Computed values

LDA on PBEsol geometries run on Rh [Fm-3m], randomly distributed substitutional Ga on Rh sites, 12.0 for every 100 atomic sites of the perfect crystal finished: density of states at the Fermi level = 1.2 states/(eV atom)